DFT (PBE) predicts that antiperovskite Ti3InC (Pm-3m) has a heat of formation of -0.59 eV per atom.
PET-OMat-S (machine-learned potential) gives In3BAs3Bi (Amm2) a heat of formation of 0.20 eV per atom.
In experiments on HfO2 (phase not stated), the formation enthalpy is -273.6 kcal/mol, or -3.955 eV/atom (298.15 K, combustion calorimetry). DFT (PBE) predicts that o-hafnium(IV) oxide (Pca2_1, #29) has a heat of formation of -3.46 eV per atom.
r2SCAN+rVV10 predicts that HfGeSn2O8 (Pmm2) has a heat of formation of -2.18 eV per atom.
SevenNet-0+D3(BJ) (machine-learned potential) predicts that lithium indate (P4/nmm, #129) has a heat of formation of -1.72 eV per atom.
Experiment gives TiAl (P4/mmm) a formation enthalpy of -17.4 kcal/mol (298 K). DFT (PBE) predicts that TiAl (Pmmm) (Pmmm order) has a heat of formation of -0.20 eV per atom.
SevenNet-0 (machine-learned potential) gives Sc3Ge2N3O4 (I-4m2, #119) a heat of formation of -1.60 eV per atom.
DFT (PBE) predicts that Nb5MoN6 (Cmmm, #65) has a heat of formation of -0.85 eV per atom.
As measured, VC (cubic face-centered, Fm-3m) has a formation enthalpy of -24.1 kcal/mol. PET-MAD-S 1.6 (machine-learned potential) predicts that WC-type vanadium(IV) carbide has a heat of formation of -0.36 eV per atom.
PET-OMAD-S (machine-learned potential) predicts that WTaGeSi3 (Amm2, #38) has a heat of formation of -0.36 eV per atom.
DFT (r2SCAN) predicts that CuNi6Co (P4/mmm, #123) (remark: doubtful: it includes the strain energy of another functional's geometry) has a heat of formation of 0.01 eV per atom.
PET-OMat-S (machine-learned potential) predicts that PbPd2Lu2 (P4/mbm, #127) has a heat of formation of -0.84 eV per atom.